Simulation summary

W₂Rh₃Zn in P4/mmm, neutral W-on-Zn antisite defect, 24 atoms per supercell by PBEsol → density of states N(E) averaged over approximately EF ± 0.4 eV 0.504 states/eV per atom
Y5Ir3 in Cc, Ca substituting for Y (5-fold site), 1 in 20 by PBEsol → density of states N(E) averaged over approximately EF ± 0.4 eV 0.695 states/eV per atom
MgZrGa₆ in P4/mmm by r2SCAN → density of states N(E) averaged over approximately EF ± 0.4 eV 0.336 states/eV per atom
Ca2MnPd3As4 in P-4m2 by PBEsol → density of states N(E) averaged over approximately EF ± 0.4 eV 0.421 states/eV per atom, spin polarization near the Fermi level 4.25 %, maximum site-projected spin moment 3.426 μB